Computed values

## amorphous TiO$_2$ with 4.1×10¹⁴ OH/cm², HfCl4 adsorbed, 1.46 nm² surface unit cell, gas-phase pressure of 10 Pa
transition-state theory on rev-vdW-DF2//r2SCAN+rVV10 results
remark: not checked against measurements; one patch of a glass that a learned potential made
log10 of the equilibrium fractional coverage by the intact molecule at 250 °C, ignoring reactions: 0.0

## bare Ru(0001) slab, Hf(NO3)4 adsorbed on a full inhibitor layer of butanethiol (bound by BuSH → C4H9S* + ½ H2; 5.7 per nm²), less one molecule per cell,, 1.57 nm² surface unit cell, gas-phase pressure of 10 Pa
transition-state theory on r2SCAN+rVV10 results
remark: not checked against measurements; the adsorbed precursor is ionized, so this holds only at about one per cell; with estimated vibrations
log10 of the equilibrium fractional coverage by the intact molecule at 250 °C, ignoring reactions: -4.7

## bare Cu(111) slab, tricarbonyl(trimethylenemethane)ruthenium adsorbed on a full inhibitor layer of pivalic acid (bound by tBuCOOH → C5H9O2* + ½ H2; 3.4 per nm²), less one molecule per cell,, 1.48 nm² surface unit cell, gas-phase pressure of 10 Pa
transition-state theory on rev-vdW-DF2//r2SCAN+rVV10 results
remark: not checked against measurements; the inhibitors move aside, over an unknown barrier; with estimated vibrations
log10 of the equilibrium fractional coverage by the intact molecule at 250 °C, ignoring reactions: -9.9

## amorphous SiO$_2$ with 4.1×10¹⁴ OH/cm², tricarbonyl(2,3-dimethylbutadiene)ruthenium adsorbed on a full inhibitor layer of (dimethylamino)trimethylsilane (bound by SiMe3(NMe2) + H* → SiC3H9* + C2H7N; 2.8 per nm²), 1.45 nm² surface unit cell, gas-phase pressure of 10 Pa
transition-state theory on ωB97M-V//r2SCAN+rVV10 results
remark: not checked against measurements; one patch of a glass that a learned potential made; the slab has a lower form; with estimated vibrations
log10 of the equilibrium fractional coverage by the intact molecule at 250 °C, ignoring reactions: -9.2